First-principles data

SiHCl3_ads on tungsten (110) | rev-vdW-DF2 (remark: some starts fell apart, so it may be short-lived) | smallest bond length between Cl of the adsorbate and W of the surface 2.81 angstrom | longest Cl-Si bond length in the adsorbate 2.07 angstrom | d_Si–H of the adsorbed species 1.48 angstrom
atomic Cl adsorbed on bare WC(0001), ending in W, coverage of 1.14 nm⁻² | RPBE | shortest Cl_ads–W_surf bond distance 2.52 angstrom